DFT results

HfPtCu2 (space group P4/mmm, tetragonal)
functional: SevenNet-l3i5 (machine-learned potential)
lowest Γ-point phonon frequency excluding acoustic modes (imaginary reported as negative): 45.38 cm^-1